Simulation summary

porous methylated silica glass (SiCOH) containing two CH3 groups per three Si (modeled by Si27C18O45H54), reaction Si-CH3 + H2 → Si-H + CH4 of one molecule with one Si-CH3 bond, representative scissile bond of 1.84 Å, attacked Si center bearing 3 O and 1 C, departing C bearing 3 H and 1 Si, angled 111°, 111° and 112° from that bond by r2SCAN+rVV10 (remark: the glass is a bond-switching model; other bonds change too) → zero-point correction to the transition-state energy (relative to the free gas and the empty glass) 0.13 eV
Cu2O(100) with 5.6 bridging OH per nm² (a model of copper's native oxide), reaction C3H9OSi* + H2 → C3H10OSi + H* at a full inhibitor layer of (dimethylamino)trimethylsilane (bound by SiMe3(NMe2) + H* → SiC3H9* + C2H7N; 2.8 per nm²), 1.43 nm² cell by r2SCAN+rVV10 → zero-point correction to the transition-state energy (relative to the separated reactants) 0.10 eV
α-cristobalite SiO2(101) surface with a single-silanol density of 4.9 nm⁻², reaction O-Zr(C5H5)(NMe2)2* + O3 → O-Zr(C5H5)(NMe2)(NMeCH2-OOOH)* (oxidant's insertion; following O-H* + ZrCp(NMe2)3 → O-Zr(C5H5)(NMe2)2* + HNMe2; the grafted Zr is bonded to one O of the surface), 1.63 nm² slab cell by r2SCAN+rVV10 → zero-point correction to the transition-state energy (relative to the separated reactants) -0.07 eV, zero-point correction to the reaction energy (from the separated reactants to the product) 0.11 eV
amorphous SiN:H containing 20 at.% hydrogen (modeled as Si44N62H26), reaction Si-H + HF → Si-F + H2 of one molecule with one Si-H bond, cleavage of one 1.48 Å bond chosen for a low-lying transition state, the Si under attack having one H neighbor at 1.48 Å and three N at 1.69, 1.72 and 1.78 Å, the leaving H bonded to 1 Si by r2SCAN+rVV10 (remark: the glass is a bond-switching model; other bonds change too) → zero-point correction to the transition-state energy (relative to the free gas and the empty glass) 0.00 eV
amorphous hydrogenated silicon carbonitride (a-SiCN:H) containing 39 at.% hydrogen (Si36N22C28H54 model), reaction Si-CH3 + NH3 → Si-NH2 + CH4 of one molecule with one Si-CH3 bond, representative scissile bond of 1.87 Å, attacked Si center bearing 2 N and 2 C, departing C bearing 3 H and 1 Si, angled 107°, 111° and 115° from that bond by r2SCAN+rVV10 (remark: the glass is a bond-switching model) → zero-point correction to the transition-state energy (relative to the free gas and the empty glass) -0.03 eV, zero-point correction to the reaction energy (from the free gas and the empty glass, with the by-product removed to the gas) -0.01 eV
phosphosilicate glass (PSG) with P:Si = 1:8 (Si32P4O74 model), reaction Si-O + HBr → Si-Br + H-O of one molecule with one Si-O bond, for cleavage of one 1.63 Å bond selected for a low transition-state energy, where the attacked Si has 4 O neighbors and the departing O has 2 Si neighbors, with an Si–O–Si angle of 126° by r2SCAN+rVV10 (remark: the glass is a bond-switching model; rough, as the saddle's unstable mode wasn't resolved; the attacked bond doesn't fully break) → zero-point correction to the transition-state energy (relative to the free gas and the empty glass) 0.07 eV
amorphous phase of Hf2Si2O5N2, reaction Si-N + NH3 → Si-NH2 + H-N of one molecule with one Si-N bond, cleavage of one 1.78 Å bond selected for a low-lying TS, attacked Si coordinated to 2 O and 2 N, departing N to 1 Si and 3 Hf at 98°, 112° and 136° relative to the cleaved bond by r2SCAN+rVV10 (remark: a learned potential made the glass; the highest of 2 saddles; rough, as the saddle's unstable mode wasn't resolved; a higher saddle may lie on the way) → zero-point correction to the transition-state energy (relative to the free gas and the empty glass) 0.15 eV